Task: estimate the r2SCAN result for a Si monovacancy (V<sub>Si</sub>) in tetragonal Zr<sub>2</sub>Si (space group I4/mcm) (remark: not checked against measurements; a lower path may exist).
Answer: in-plane migration volume ΔV<sub>m</sub> (basal plane) 20.1 Å³, Vineyard prefactor of the jump rate, basal-plane hop 38 THz and magnitude of the imaginary frequency at the saddle point for basal-plane migration 1.5 THz

Q: What does r2SCAN give for a native Al interstitial (Al<sub>i</sub>) in hexagonal Al<sub>3</sub>Y (space group P6<sub>3</sub>/mmc) (remark: not checked against measurements)?
A: The in-plane migration volume ΔV<sub>m</sub> (basal plane) is -5.0 Å³, the Vineyard prefactor of the jump rate, basal-plane hop is 7.9 THz and the magnitude of the imaginary frequency at the saddle point for basal-plane migration is 1.7 THz.

Q: What does r2SCAN give for tantalum–silicon divacancy in hexagonal TaSi<sub>2</sub> (space group P6<sub>2</sub>22) (remark: not checked against measurements; a lower path may exist)?
A: The activation volume of migration along the c axis is 0.0 Å³, the Vineyard prefactor of the jump rate, c-axis hop is 27 THz and the modulus of the saddle-point imaginary phonon frequency for c-axis migration is 2.2 THz.

Task: estimate the r2SCAN result for Pd-Al divacancy in PdAl (space group P213) (remark: not checked against measurements).
Answer: migration activation volume -1.5 Å³, attempt frequency from Vineyard theory 20 THz and imaginary mode frequency at the transition state (absolute value) 2.3 THz

Task: estimate the r2SCAN result for Pd-Si divacancy in Pd2Si (space group P-62m) (remark: not checked against measurements; a lower path may exist; may depend on the cell's size; the crystal distorts easily, so it may depend on the cell).
Answer: in-plane migration volume ΔV<sub>m</sub> (basal plane) -2.3 Å³ and magnitude of the imaginary frequency at the saddle point for basal-plane migration 0.7 THz

Q: What does r2SCAN give for Ir-Al divacancy in IrAl (space group Pm-3m) (remark: not checked against measurements; a lower path may exist)?
A: The migration activation volume is 3.0 Å³, the attempt frequency from Vineyard theory is 170 THz and the imaginary mode frequency at the transition state (absolute value) is 3.5 THz.

Task: estimate the r2SCAN result for Si_Lu–V_Lu defect complex in orthorhombic LuSi (space group Cmcm) (remark: not checked against measurements; its lowest form is 2 × Lu vacancy plus Si interstitial; a lower path may exist).
Answer: migration volume along a 4.0 Å³, effective attempt frequency ν* from the Vineyard formula, a direction 28 THz and magnitude of the unstable-mode frequency at the saddle point along the a direction 1.5 THz

Task: estimate the r2SCAN result for Ti vacancy in TiSi2 (space group Fddd) (with a the shortest axis and c the longest) (remark: not checked against measurements).
Answer: migration volume along a 8.4 Å³, effective attempt frequency ν* from the Vineyard formula, a direction 31 THz and magnitude of the unstable-mode frequency at the saddle point along the a direction 4.7 THz